tetragonal BaTiO3; GW (G0W0@PBE); calculated lowest direct bandgap: 3.732 eV [measured: smallest direct gap = 3.13 eV (tetragonal, single crystal, 298 K, from k^2 extrapolation, optical absorption edge)]